First-principles data

According to PBEsol (partly with r²SCAN force constants) + T-matrix and Boltzmann transport, substitutional chromium on the gallium site (Cr(Ga)) in ZnInGaO4 (R3m) (ordered cell, q = +1, 2 unpaired spins, no phonon-electron scattering, isotropic average) (remark: the same calculation in r2SCAN missed its lab check on dopants that give free carriers; the defect's scattering is probably a little low; leaves out scattering by the defect's spin or reorientation; the real, disordered material conducts heat much less well) has a lattice thermal conductivity at room temperature for a defect concentration of 1 × 10¹⁷ cm⁻³ of 23.2 W/m-K, a κ_lat(300 K) at a defect concentration of 1×10¹⁸ cm⁻³ of 23.2 W/m-K, a kL (300 K, defect conc. 1e19 cm⁻³) of 23.1 W/m-K, a lattice heat conductivity for 1 × 10²⁰ defects per cubic centimetre at room temperature of 22.3 W/m-K and a lattice thermal conductivity at room temperature for a defect concentration of 1 × 10²¹ cm⁻³ of 18.1 W/m-K.
According to HSE06-D3(BJ)//r²SCAN+rVV10, the reaction O-H* + Ru(C6H6)(chd) → O-Ru(C6H6)(chd·H)* (Ru(C6H6)(chd) = (benzene)(1,3-cyclohexadiene)ruthenium) at a full inhibitor layer of bis(dimethylamino)dimethylsilane (bound by SiMe2(NMe2)2 + H* → SiC4H12N* + C2H7N; 2.1 per nm²), less one molecule per cell, on amorphous SiO2 with 4.1 OH per nm² (1.45 nm² cell) (remark: not checked against measurements; one patch of a glass that a learned potential made; the reference layer relaxed to a lower form; the slab has a lower form) has an E(adsorbed products) − E(separated reactants) of -0.27 eV.